Calculated properties

Formula, Symmetry, System, Theory, Remark, Result
Pt2CuAl5, "Pm, No. 6", lattice parameters set to Ni2CuAl5 values, LDA, -, N(E) within ~0.2 eV of EF 0.280 states/eV per atom
Ta4GaC2P, "P-6m2, No. 187", -, PBEsol, without LO-TO splitting, ω_max(Γ) 667 1/cm
TaRhGe, "F-43m, No. 216", -, PET-OMat-S (machine-learned potential), -, B0 200 GPa
Mo2NbSi2, "P4/mbm, No. 127", -, SevenNet-l3i5 (machine-learned potential), -, average volume per atom 15.2 A^3/atom